| Formula | Space group | System | Functional | Voronoi spin population of the atom [electrons] |
|---|---|---|---|---|
| diamond cubic silicon | Fd3̄m | Ta_Si, charge 0, spin 1/2, about D2d symmetry, nucleus: Si with 4 Si at 2.35 to 2.36 Å, 5.98 Å from the atom with the most spin, mean of 8 alike | HSE06 | 0.003 |